Calculated properties

We ran r²SCAN+rVV10 on BiInSe2 [R-3m] and found that its bulk modulus is 41 GPa.
When FeNi2Pt [Cmcm, #63] is calculated with DFT (r2SCAN), the bulk modulus is 220 GPa.